Calculated properties

| Crystal | Space group | Case | Method | Remark | Result |
|---|---|---|---|---|---|
| SrCaSn | F-43m, #216 | - | SCAN | - | theoretical min. direct gap 0.802 eV |
| (100) CaMnSb2 surface | P4/nmm, #129 | thickness t = 10.7 Å | rev-vdW-DF2 | not the ground state | electronic density of states near the Fermi level (within about 0.2 eV) 0.687 states/eV per atom; spin polarization ratio near the Fermi energy -9.49 %; maximum spin magnetic moment on a single atom 2.763 μ_B |
| TiPd6In | P4/mmm, #123 | substitutional Mn impurity at the Ti site, 1-in-4 replacement | r²SCAN+rVV10 | - | electronic density of states near the Fermi level (within about 0.4 eV) 0.594 states/eV per atom; spin polarization ratio near the Fermi energy 2.33 %; net magnetic moment of the simulation cell (spin only) 4.533 μ_B; maximum spin magnetic moment on a single atom 4.276 μ_B |
| (100) SrCuSF surface | P4/nmm, #129 | thickness t = 5.8 Å | hybrid DFT (HSE06) | - | surface formation energy 0.70 J m-2 |
| Ni2SiO4 (nickel orthosilicate) | Fd-3m, #227 | substitutional N impurity at the O site, 1-in-16 replacement | hybrid DFT (HSE06) | - | theoretical widest DOS gap near the Fermi level E_F 1.872 eV; theoretical gap between the highest occupied and lowest unoccupied levels 1.149 eV; net magnetic moment of the simulation cell (spin only) 15 μ_B; maximum spin magnetic moment on a single atom 1.712 μ_B |
| CoSe2 (cobalt diselenide) | - | slab model of the (001) surface, roughly 10 Å in thickness, outermost Se sites occupied by S | DFT (LDA) | - | E_vac − E_F 5.20 eV |
| (010) V5Ir surface | Cmmm, #65 | thickness t = 18.7 Å | MS1 | doubtful: it includes the strain energy of another functional's geometry | surface formation energy 3.26 J m-2 |
| HfTi3Al2 | P-3m1, #164 | - | DFT-PBEsol | - | C33 217.3 GPa; C44 71.35 GPa; isotropic Poisson ratio (VRH) 0.256 |
| In4S5Br | - | freestanding sheet, intermediate defect pair | hybrid DFT (HSE06) | doubtful | CBM depth below vacuum 4.29 eV |
| FrKCl2 | R-3m, #166 | substitutional Ba impurity at the K site, 1-in-7 replacement | r²SCAN+rVV10 | doubtful: the moment doesn't fit the electron count, so bands are partly filled on this k-mesh | net magnetic moment of the simulation cell (spin only) 0.750 μ_B; maximum spin magnetic moment on a single atom 0.110 μ_B |
| delta-Al3Ni2 | - | substitutional Sn impurity at the Al site (11-fold site), 1-in-18 replacement | PET-MAD-S 1.6 (machine-learned potential) | - | substitution energy 0.84 eV |
| (001) Rb2MoO2S2 surface | C2/c, #15 | thickness t = 8.4 Å | DFT-PBEsol | - | E_vac − E_VBM 5.73 eV |
| ScRhAu2 | I-4m2, #119 | - | PET-OMat-S (machine-learned potential) | - | volume per atom 17.1 Å^3/atom |
| YScRhPt | P4mm | neutral Rh vacancy, 32-atom cell | hybrid DFT (HSE06) | - | electronic density of states near the Fermi level (within about 0.4 eV) 0.418 states/eV per atom |
| Cs2InCrI5Cl | I4mm | - | hybrid DFT (HSE06) | not the ground state | ΔE_f -1.21 eV atom⁻¹ |
| NiCu2Si | I-4m2, #119 | neutral Cu monovacancy (site 2 of 2), 32-atom supercell | DFT (r2SCAN) | - | avg. 1NN radial relaxation around the defect (+ outward, − inward) -0.042 Å; maximum change in position of a host atom 0.104 Å |
| (100) BeCN2 surface | I-4m2, #119 | thickness t = 14.8 Å | DFT (r2SCAN) | - | surface formation energy 0.50 J m-2 |
| FeCoZn | I4mm | - | DFT-PBEsol | - | electronic density of states near the Fermi level (within about 0.2 eV) 0.801 states/eV per atom; average Fermi velocity 2.906 10⁵ m/s; spin polarization ratio near the Fermi energy -48.94 %; isotropic shear modulus μ (Hill approximation) 60.63 GPa; Young's modulus E in the Hill approximation 161.8 GPa; C11 185.7 GPa |
| HfS2 (hafnium disulfide) | R-3m, #166 | freestanding sheet, 1 ML | r²SCAN+rVV10 | - | effective mass of electrons 0.45 m_0 |
| RuPd3Si3Ge | Pm | - | DFT (LDA) | doubtful: it includes the strain energy of another functional's geometry | ΔE_f -0.58 eV atom⁻¹ |
| CaMnRuGe2 | I-4m2, #119 | substitutional Zr impurity at the Ca site, 1-in-5 replacement | hybrid DFT (HSE06) | - | electronic density of states near the Fermi level (within about 0.4 eV) 0.314 states/eV per atom; spin polarization ratio near the Fermi energy -1.34 %; net magnetic moment of the simulation cell (spin only) 17.07 μ_B; maximum spin magnetic moment on a single atom 4.083 μ_B |
| (10-10) Mn3Ni surface | P6_3/mmc, #194 | thickness t = 4.3 Å | DFT-PBEsol | - | electronic density of states near the Fermi level (within about 0.2 eV) 1.207 states/eV per atom |
| CdSn4Se5 | I4/m, #87 | - | TM | doubtful: it includes the strain energy of another functional's geometry | ΔE_f -0.45 eV atom⁻¹ |
| PtTe2 | P-3m1 | Ti substituting for Pt, 11.1% Ti | MGGAC | - | electronic density of states near the Fermi level (within about 0.4 eV) 0.323 states/eV per atom |